Ni3Co3Fe2 in P-4m2, Pd substituting for Ni (Pd(Ni)) (next to 4 Co, 4 Fe and 4 Ni), Pd doping level: 16.7%; DFT-LDA; density of states within about 0.4 eV of the Fermi level: 1.039 states/eV per atom; spin polarisation near the Fermi level: -31.89 %; net spin moment of the cell: 22.68 μB; largest spin moment on one atom: 2.670 μB
Sr4Bi3 in I-43d, neutral Bi interstitial, 28-atom cell; BLYP; density of states within about 0.4 eV of the Fermi level: 0.334 states/eV per atom
TaN in P-6m2, W substituting for Ta (W(Ta)), -2.4% (0001) epitaxial strain, dopant fraction 1/18; DFT (PBE); density of states within about 0.4 eV of the Fermi level: 0.072 states/eV per atom
Ti5C2N3 in I4/mmm, W substituting for Ti (W(Ti)) (next to 1 C and 5 N), W doping level: 20%; DFT-LDA; density of states within about 0.4 eV of the Fermi level: 0.413 states/eV per atom